First-principles data

In6AlP5As2 (R3m) by revPBE -> E_f -0.3 eV per atom